Formula	Symmetry	Method	Result
rhombohedral CsLaZn2Cl8	R-3, no. 148	r2SCAN+rVV10	mean Bader charge (Cs) 0.89 e; mean Bader charge (La) 2.15 e; mean Bader charge (Zn) 1.17 e; mean Bader charge (Cl) -0.67 e
monoclinic LiSbP4O12	C2/c, no. 15	r²SCAN	mean Bader charge (Li) 0.91 e; mean Bader charge (Sb) 2.24 e; mean Bader charge (P) 3.88 e; mean Bader charge (O) -1.56 e
HfAuIn	I4/mmm	r²SCAN	mean Bader charge (Au) -1.26 e; mean Bader charge (In) 0.31 e
Fe2Pd3Cu	P4/mmm	r²SCAN	mean Bader charge (Fe) 0.62 e; mean Bader charge (Pd) -0.48 e; mean Bader charge (Cu) 0.20 e
cubic Rb4NaHg3F12	Im-3m, no. 229	r²SCAN	mean Bader charge (Rb) 0.92 e; mean Bader charge (Na) 0.91 e; mean Bader charge (Hg) 1.40 e; mean Bader charge (F) -0.73 e
tetragonal K4Li2TiGe4O13	P4nc, no. 104	r²SCAN	mean Bader charge (K) 0.87 e; mean Bader charge (Li) 0.89 e; mean Bader charge (Ti) 2.29 e; mean Bader charge (Ge) 2.43 e; mean Bader charge (O) -1.33 e
NiAlTe	R3m	r2SCAN+rVV10	mean Bader charge (Ni) -1.26 e; mean Bader charge (Al) 1.93 e; mean Bader charge (Te) -0.67 e
orthorhombic Hf6Rh5Ir	Immm, no. 71	r²SCAN	mean Bader charge (Hf) 1.64 e; mean Bader charge (Rh) -1.54 e; mean Bader charge (Ir) -2.14 e